Compound	System	Functional	Remark	log10 of the surface reaction rate constant relative to the adsorbed state, k in s⁻¹, T = 250 °C
non-crystalline SiO2 with 4.1 surface OH groups per square nanometer	reaction O-H* + HfCp(NMe2)3 → O-Hf(C5H5)(NMe2)2* + HNMe2 (HfCp(NMe2)3 = (cyclopentadienyl)tris(dimethylamido)hafnium) at a full inhibitor layer of butylphosphonic acid (bound by BuPO3H2 + OH* → PC4H10O3* + H2O; 3.4 per nm²), less one molecule per cell,, 1.45 nm² cell, gas at 10 Pa	transition-state theory on ωB97M-V//r²SCAN+rVV10	not checked against measurements; a spectator ligand has slipped on or left its metal; one patch of a glass that a learned potential made; the slab has a lower form; with estimated vibrations	-1.5